DFT results

elementary step SiH4* → SiH3* + H* on CoSi(100) (Co/Si termination, CO precoverage 3.4 nm⁻²), supercell area of 1.17 nm²
functional: RPBE//rev-vdW-DF2
remark: not checked against measurements; it may split as it lands
energy change of the surface reaction, each species adsorbed on its own: -0.19 eV

amorphous In-Ga-Zn-O (In:Ga:Zn = 10:1:1), O atom (bonded to 1 In and 2 Ga; 3.01 Å from the defect) at an O vacancy (charge 0; the missing O was bonded to 2 Ga and 1 Zn; nearest metals Ga at 1.5 Å, Ga at 1.7 Å, Zn at 2.1 Å, Ga at 3.2 Å and In at 3.5 Å)
functional: r²SCAN
remark: not checked against measurements; a learned potential made the glass; it may ionize in a larger cell; with the core hole its sign may differ
initial-state O 1s binding energy relative to the average for oxygen in the defect-free film: -0.15 eV
initial-state O 1s core-level binding energy shift relative to the same atom in the defect-free structure: -0.11 eV

MoBr4 adsorbed on the Si-terminated Mo3Si(110) surface precovered with 17.7 Si atoms/nm², supercell area of 1.35 nm²
functional: optB88-vdW//rev-vdW-DF2
remark: the same calculation in rev-vdW-DF2 missed its lab check on clean surfaces; the surface itself rearranges; it may split as it lands; the search may have missed a lower arrangement of the layer
ΔE_ads relative to the clean surface (positive = weaker adsorption): 0.73 eV

β-Si3N4 (0001) with surface densities of 6.0 nm⁻² for NH2 and 6.0 nm⁻² for NH, N atom (in a molecule with no bond to the surface; bonded to 2 C and Hf; one of 3 alike) of intact adsorbed HfCp(NMe2)3, adsorbed at an areal density of 0.67/nm²
functional: r2SCAN+rVV10
distance from N to its nearest bonded C neighbour: 1.44 Å
N-C bond length (max): 1.45 Å
length of the N–Hf bond: 2.03 Å
height h above the top non-H atom of the adsorbate-free slab: 4.1 Å

polar orthorhombic (Pca21) Hf0.5Zr0.5O2 with Mg on 6.25% of the cation sites and compensating vacancies on 3.12% of the O sites, (111) film at 0% biaxial strain, one quasi-random Hf15Zr15Mg2O62 cell, uniform polarization reversal with oxygen crossing the cation planes, through Pbcm
functional: r2SCAN+rVV10
remark: this method missed its lab check; real films switch at far lower fields
intrinsic coercive field from the maximum slope of the switching path, forward: 19.5 MV/cm
theoretical intrinsic coercivity from the steepest slope of the polarization-reversal path, backward: 15.5 MV/cm

bare TiN(100) surface, one impact of a neutral 5 eV O atom, normal incidence, impact parameter 1.08 Å to a topmost N and 1.12 Å to Ti at 0.2 Å below the top, T = 0 K, at maximum force on the projectile
functional: PBEsol on r2SCAN geometries
remark: not checked against measurements; one trajectory, not a mean
E_pot − E_pot(slab at rest, projectile at ∞): 1.10 eV

monoclinic HfO2(001) hydroxylated to 7.6 bridging OH/nm², reaction O-H* + (O)2Zr(C5H5)(NMe2)* → (O)3Zr(C5H5)* + HNMe2 (later ligand exchange; following O-H* + ZrCp(NMe2)3 → O-Zr(C5H5)(NMe2)2* + HNMe2 and then O-H* + O-Zr(C5H5)(NMe2)2* → (O)2Zr(C5H5)(NMe2)* + HNMe2; the grafted Zr is bonded to three O of the surface), cell area 1.06 nm²
functional: HSE06-D3(BJ)//r2SCAN+rVV10
computed electronic gap of the thin slab model with its surface states prior to the reaction step: 4.69 eV
top of the slab's occupied states referenced to vacuum before the step: -6.26 eV
slab LUMO energy relative to vacuum before the reaction step: -1.57 eV
computed E_LUMO − E_HOMO of the thin slab in the TS configuration (surface states counted): 4.12 eV
computed final-state band gap E_g of the thin slab (with surface states, without any gas-phase product): 4.41 eV
E_HOMO (slab, vs. vacuum, after reaction, any gas product removed): -6.54 eV

InAs in F-43m, in shear on (001) along [100], other stresses relaxed
functional: HSE06 on r2SCAN geometries
remark: on a coarse k-mesh that may miss the band edges
E_g at the highest stress reached with r2SCAN: 0.00 eV